DFT results

| Formula | Theory | Remark | Minimum energy thermochemically required for the reaction at 0 K [eV] |
|---|---|---|---|
| dissociative electron attachment to gas-phase MoCl$_{3}$ yielding MoCl$_{2}$⁻ + Cl | B2GP-PLYP-D3(BJ)//ωB97X-D3(BJ) | not checked against measurements | 1.63 |
| the gas-phase dissociative electron attachment e⁻ + IrOI → IrI + O⁻ | r²SCAN-D4//ωB97X-D3(BJ) | not checked against measurements; a ground state's spin is unsure | 3.79 |